crystal & case & theory & remark & result \\
\hline
SnO2 (P42/mnm) doped on the Sn site at an atomic ratio Ti/(Ti+Sn) of 4.17% (1.1×10²¹ cm⁻³) & periodic array of neutral dopants, at the undoped r2SCAN lattice, no spin-orbit coupling & DFT-r2SCAN & not checked against measurements & mean energy of the second-lowest Ti d level in the conduction band (above the valence band edge) 3.46 eV; bottom of the second-lowest Ti d level in the conduction band (above the valence band edge) 3.33 eV; top of the second-lowest Ti d level in the conduction band (above the valence band edge) 3.54 eV; filling of the second-lowest Ti d level in the conduction band 0.0 %; share on Ti of the second-lowest Ti d level in the conduction band 79 % \\
bixbyite Y2O3 & point defect Vac_O, charge +2 & DFT-r2SCAN & - & Bader charge of O (mean over 2 atoms 3.7 Å from the defect's centre) -1.46 e; Bader charge of O (one atom 4.0 Å from the defect's centre) -1.46 e; Bader charge of O (mean over 2 atoms 4.6 Å from the defect's centre) -1.44 e \\
6-atom Bi cluster adsorbed on H-passivated Si(100)-2×1, one H bonded to every dimer atom & lowest form found, unreacted with the surface & rev-vdW-DF2 & the same calculation in r2SCAN+rVV10 missed its lab check; rests on an intact structure that is metastable against reacting with the surface & binding energy per atom against isolated adatoms (positive if bound) 2.06 eV; energy to detach one atom as an isolated adatom 2.66 eV; energy to split into adsorbed clusters of 3 and 3 atoms 2.76 eV \\
bare (111) face of platinum & MoO2Cl2 adsorbed on a full inhibitor layer of butanethiol (bound by BuSH → C4H9S* + ½ H2; 5.4 per nm²), 1.67 nm² cell & r²SCAN+rVV10 & - & shortest distance from the molecule's Mo to an inhibitor's H 3.10 Å; height of the precursor's Mo above the undisturbed layer's top heavy atom 1.7 Å; net Bader charge of the adsorbed molecule -0.30 e \\